Computed values

We ran GAM on Sn5Se6 in C2/m (remark: doubtful: it relaxed to a cell whose proportions differ from the given one's by over 8%) and found that its E_form is -0.29 eV/atom. When Eu2Au4ZnGaIn2 in C222 is calculated with HSE, the E_form is -0.54 eV/atom. When Ba2Zn4AlGaCd2 in Amm2 is calculated with GGA-PBEsol, the E_form is -0.23 eV/atom. We ran GGA-PBEsol on W3Ge4 in I4/mmm and found that its E_form is -0.02 eV/atom. We ran HSE on YNi2Zn in P63/mmc (remark: doubtful: it includes the strain energy of another functional's geometry) and found that its E_form is -0.40 eV/atom. We ran r²SCAN on CoAgGaSe2S in P1 (remark: not the ground state) and found that its E_form is -0.49 eV/atom. When Sc3ZrSn2 in P-4m2 is calculated with HSE (remark: doubtful: it includes the strain energy of another functional's geometry), the E_form is -0.63 eV/atom. We ran BEEF-vdW on Hf3CO2 in I4/mmm and found that its E_form is -1.81 eV/atom. When Hg2Cd4TeSSe4 in Cm is calculated with r²SCAN, the E_form is -0.56 eV/atom. We ran OFR2 on W2VSi6 in C222 (remark: doubtful: it includes the strain energy of another functional's geometry) and found that its E_form is -0.32 eV/atom. When SrBiAsO6 in P312 is calculated with LAK, the E_form is -1.73 eV/atom. When Sc4AsP2Te in Cmmm is calculated with r²SCAN, the E_form is -1.58 eV/atom. When B19 MoRh is calculated with WC, the E_form is -0.22 eV/atom. When tetragonal YC2 in I4/mmm is calculated with PET-OMAD-S (machine-learned potential), the E_form is -0.23 eV/atom. As measured, it has a formation enthalpy of -26 kcal/mol (298.15 K). When SnCd2Te3 in Pmn21 is calculated with LDA (remark: doubtful: it includes the strain energy of another functional's geometry), the E_form is -0.20 eV/atom. When BiGaS3 in P21/m is calculated with GGA-PBEsol, the E_form is -0.51 eV/atom.